Formula	Space group	Method	Result
HgAlF5	Immm	r2SCAN meta-GGA	number of electrons in occupied 5d states per Hg atom 9.9; VBM-referenced center of mass of the occupied Hg 5d partial DOS -3.22 eV; number of electrons in occupied 3p states per Al atom 0.5; VBM-referenced center of mass of the occupied Al 3p partial DOS -3.68 eV; number of electrons in occupied 2p states per F atom 5.7; VBM-referenced center of mass of the occupied F 2p partial DOS -2.36 eV
CaLa2As2	P4/mbm	r2SCAN+rVV10	La–As nearest-neighbor distance 3.04 angstrom; Ca–As nearest-neighbor distance 3.06 angstrom
Mg2Co3Ga5	C2/c	r2SCAN meta-GGA	volume 14.5 A^3/atom
Ba4Nb3O10	I4/mmm	r2SCAN meta-GGA	barium 5d density of states at the Fermi energy per eV per barium atom 0.099; niobium 4d density of states at the Fermi energy per eV per niobium atom 1.08; oxygen 2p density of states at the Fermi energy per eV per oxygen atom 0.061
Mg2Pd5Pt5	C2/m	r2SCAN meta-GGA	reflectance at 450 nm 63 %; reflectance at 550 nm 68 %; reflectance at 633 nm 69 %; reflectance at 650 nm 70 %
Ba4Ta2WO12	R3m	r2SCAN shifted to the HSE06 gap	refractive index extrapolated to infinite wavelength 2.09; ion-clamped dielectric constant 4.37; refractive index at 589 nm 2.14; static electronic birefringence 0.087; optical anisotropy Δn (589 nm) 0.094; Abbe number Vd 31
Pb4LaSb3O13	R3m	r2SCAN meta-GGA	volume 15.1 A^3/atom
NbVO4	C2/c	r2SCAN+U	elastic stiffness constant C44 5.9 GPa; elastic stiffness constant C55 144 GPa; elastic stiffness constant C66 51.2 GPa; elastic stiffness constant C15 22.1 GPa; elastic stiffness constant C25 20.1 GPa; elastic stiffness constant C35 6.5 GPa